Computed values

a-Sb$_{5}$Se$_{27}$Te$_{68}$ / r2SCAN+rVV10 (remark: a learned potential made the glass) / mass per unit volume 5.521 g/cc / elastic modulus 18.6 GPa / ⟨CN⟩ 2.22 / mean bond length 2.736 Å / formation energy 0.0856 eV atom⁻¹
a-Ga$_{0.29}$Ge$_{0.29}$In$_{0.29}$Zn$_{0.13}$O$_{1.58}$ / r2SCAN+rVV10 (remark: a learned potential made the glass) / mass per unit volume 5.457 g/cc / elastic modulus 94.7 GPa / average cation CN 4.81 / mean bond length 1.966 Å / formation energy -1.81 eV atom⁻¹
a-Sb$_{35}$Se$_{50}$Sn$_{15}$ / r2SCAN with HSE06's shift (remark: a learned potential made the glass; this method failed a lab check: Tauc gap, between like materials) / calculated optical band gap E$_{g}$ from the Tauc plot 0.803 eV
a-Si$_{0.78}$Sr$_{0.12}$Al$_{0.1}$O$_{1.83}$ / r2SCAN+rVV10 (remark: a learned potential made the glass) / mass per unit volume 2.626 g/cc / elastic modulus 69.1 GPa / average cation CN 4.34 / mean bond length 1.818 Å / formation energy -3.04 eV atom⁻¹
a-As$_{40}$S$_{5}$Se$_{45}$Te$_{10}$ / r2SCAN with HSE06's shift (remark: a learned potential made the glass; this method failed a lab check: Tauc gap, between like materials) / calculated optical band gap E$_{g}$ from the Tauc plot 1.31 eV
amorphous Ge32.5Ga15S52.5 / a learned potential / density (d) 3.516 g/cc / atomic number density ρ$_{0}$ 41.60 atoms/nm³ / ⟨r⟩ 3.048
a-Si$_{0.535}$Al$_{0.405}$Ti$_{0.06}$O$_{1.797}$ / DFT-HSE06 (remark: a learned potential made the glass) / calculated bandgap energy with band tails included 4.34 eV
a-In$_{0.62}$Ga$_{0.38}$O$_{1.5}$ / r2SCAN with HSE06's shift (remark: a learned potential made the glass) / optical constant n at 633 nm 2.069
a-Zn$_{0.69}$W$_{0.2}$In$_{0.11}$O$_{1.455}$ / r2SCAN+rVV10 (remark: a learned potential made the glass) / mass per unit volume 6.082 g/cc / elastic modulus 70.0 GPa / average cation CN 4.55 / mean bond length 1.978 Å / formation energy -1.80 eV atom⁻¹
a-Si$_{0.91}$Al$_{0.09}$O$_{x}$N$_{y}$ (N/(N+O) = 0.48) / r2SCAN with HSE06's shift (remark: a learned potential made the glass) / calculated optical band gap E$_{g}$ from the Tauc plot 4.85 eV / optical constant n at 633 nm 1.760
a-Ta$_{0.5}$Pb$_{0.45}$Ti$_{0.05}$O$_{1.8}$ / r2SCAN+rVV10 (remark: a learned potential made the glass) / mass per unit volume 7.923 g/cc / elastic modulus 53.2 GPa / average cation CN 5.60 / mean bond length 2.210 Å / formation energy -2.51 eV atom⁻¹
a-C$_{0.46}$N$_{0.31}$Si$_{0.23}$ (3.236 g/cc) / r2SCAN+rVV10 (remark: a learned potential made the glass) / elastic modulus 369 GPa / ⟨CN⟩ 3.45 / mean bond length 1.621 Å / formation energy -0.137 eV atom⁻¹ / hydrostatic pressure 17 GPa